crystal & space group & case & functional & remark & result \\
\hline
(110)-oriented ordered Ga0.2Al0.8N surface & I4/m, no. 87 & film thickness 9.1 Å & r²SCAN & - & calculated smallest direct gap 2.688 eV \\
ordered Ta0.75Nb0.25W2 & P3m1, no. 156 & - & GGA-PBEsol & - & density of states within about 0.4 eV of the Fermi level 0.486 states/eV per atom \\
ordered Hf1.5Zr0.5Pd & P4mm, no. 99 & - & r²SCAN & - & lattice constant a 3.275 Å; lattice constant c 10.84 Å; density 11.98 g/cm³; mean distance to the nearest neighbour 2.871 Å; shortest distance between two atoms 2.848 Å \\
HgCdSeTe & P3m1, no. 156 & neutral copper at an interstitial site (Cu_i), pure-element reservoirs, 48-atom supercell & vdW-DF2 & doubtful: it includes the strain energy of another functional's geometry & formation energy 0.92 eV \\